DFT results

Formula; Case; Theory; Remark; Result
clean Mo(110) surface; "tricarbonyl(trimethylenemethane)ruthenium adsorbed on a full inhibitor layer of acetic acid (bound by AcOH → C2H3O* + O* + ½ H2; 3.9 per nm²), less one molecule per cell,, slab cell with a surface area of 1.54 nm²"; rev-vdW-DF2//r2SCAN+rVV10; "not checked against measurements; it binds more strongly between the inhibitors"; adsorption energy for molecular (undissociated) adsorption, negative if favorable -0.40 eV
bare TiN(100); ordered monolayer of the carboxylic acid C3H6O2 (R-COOH → RCOO* + ½ H2, R = ethyl); optB88-vdW on rev-vdW-DF2 geometries; "not checked against measurements; a small difference, which magnifies errors"; "ΔE per added molecule (3.20 → 3.74 molecules/nm², ΔE < 0 favorable) -2.8 eV; ΔE per added molecule (3.74 → 4.48 molecules/nm², ΔE < 0 favorable) -2.8 eV"
decomposition of chemisorbed or physisorbed CH3NH2 to surface-bound CH3NH and H on Ni/Si-terminated NiSi(111); -; rev-vdW-DF2; this method missed its lab check; "reaction barrier measured from the adsorbed reactant 0.79 eV; transition-state energy relative to the gas-phase reactant -0.68 eV"
H transfer from adsorbed Hacac to the Ir(211) surface to form adsorbed acetylacetonate; Hacac: acetylacetone (enol), acac: acetylacetonate; RPBE//rev-vdW-DF2; not checked against measurements; ΔE of reaction with adsorbates at infinite separation -0.67 eV
Si(100)-2×1 saturated with coadsorbed NH2 and H (one pair per dimer, all NH2 on one side of the row); "reaction N-H* + Si2Cl6 → N-Si(SiCl3)Cl2* + HCl (first ligand exchange; SiCl3 = trichlorosilyl), lateral cell size 1.18 nm²"; RPBE//r2SCAN+rVV10; not checked against measurements; "E(pre-reaction complex) − E(surface) − E(gas-phase reactant) 1.05 eV; reaction energy after byproduct desorption, relative to the separated reactants 0.61 eV; reaction energy ΔE_r before product desorption, referenced to the separated reactants 0.70 eV; gaseous product desorption energy -0.09 eV"
clean RuAl(110) surface; "Br atom (bonded to 2 Ru and Al of the surface; one of 2 alike) of reacted SiBr4 (split into BrSi (on Ru), 2 × Br (on Al and Ru) and Br (on Ru)), at a coverage of 1.00/nm²"; PBEsol ΔSCF on r2SCAN+rVV10 geometries; "its lab check passed, but had no case like this; other products may be lower"; Br 3d5/2 core-level binding energy relative to E_F (calibrated against one experimental peak) 69.16 eV
gaseous Y(OH)⁺; doublet, cation of: hydroxoyttrium; ωB97X-D3(BJ); -; R_Y–O 1.899 Å
the gas-phase dissociative ionization e⁻ + SiHFClI → SiHClI + F⁺ + 2 e⁻; -; PBE0-D3(BJ)//ωB97X-D3(BJ); not checked against measurements; reaction threshold energy from thermochemistry at 0 K 23.63 eV
gas-phase dissociative ionization e⁻ + Ga(NMe2) → Ga⁺ + NMe2 + 2 e⁻; -; r2SCAN-D4//ωB97X-D3(BJ); not checked against measurements; reaction threshold energy from thermochemistry at 0 K 9.14 eV
hydroxylated m-ZrO2(-111) slab carrying 4.5 bridging OH per nm²; "reaction O-H* + MoCl5 → O-MoCl4* + HCl at a full inhibitor layer of aniline (bound by aniline + OH* → C6H6N* + H2O; 2.3 per nm²), less one molecule per cell,, 1.33 nm² slab cell, gas phase at 10 Pa"; transition-state theory on rev-vdW-DF2//r2SCAN+rVV10; "not checked against measurements; its electronic state is in doubt; with estimated vibrations"; "log10(r_net / s⁻¹) per site at 250 °C, competing reactions neglected 4.1; log10(r_net / s⁻¹) per site at 400 °C, competing reactions neglected 4.1; log10(r_net / s⁻¹) per site at 550 °C, competing reactions neglected 4.0"
the aqueous reaction HCl + Te(GeH3)(GeH2OH) → TeH(GeH3) + GeH2Cl(OH); undissociated molecules at 1 mol/L in pure water, no explicit solvent; DLPNO-CCSD(T)/CBS//B3LYP-D4 plus ωB97M-V/SMD solvation; checked against only a few measurements; ΔG_rxn at 25 °C -16.9 kJ mol⁻¹
transition state for diffusion of O into the Si-terminated tetragonal WSi2(112) surface; weakest-bound O_ads of 4 per cell (4.8 atoms nm⁻²), between its minimum-energy sites on the surface and in the first 2.15 Å below, coadsorbates staying on the surface; rev-vdW-DF2; the saddle leads to a state with another adatom moved; "O–Si NN distance 1.69 Å; Bader charge on O -1.60 e"